Computed values

## TaRhRu2 (#119)
DFT (PBEsol) results
average volume per atom: 14.3 Å³/atom